[rigid-ion Morse (force field)] ZrTi3O8 (C2/m), -2% biaxial strain in the (001) plane: total energy per atom referenced to zero strain = 10.95 meV/atom, avg. in-plane stress (+ = tension) = -8.112 GPa
[GGA-PBEsol] GeSe, sheet: ionization energy = 4.31 eV